First-principles data

At the PBE+rVV10L level, a sheet of MgP2TiS6 in C2 (1 layer) (remark: not the ground state; doubtful: the smearing may have much effect on the result) shows a density of states at the Fermi level of 0.284 states/eV per atom, a spin polarisation near the Fermi level of 46.25 % and a largest spin moment on one atom of 1.293 μB. According to r²SCAN+SOC, Ru2TaSc (110) in Fm-3m, no. 225 (4.4-Å-thick slab) (remark: doubtful) has a density of states at the Fermi level of 0.480 states/eV per atom. At the r2SCAN level, MoTa in Cmmm, no. 65 shows a density of states at the Fermi level of 0.701 states/eV per atom. According to LDA, Ga2CoRu (110) in P4/mmm, no. 123 (8.2-Å-thick slab) has a density of states at the Fermi level of 0.948 states/eV per atom.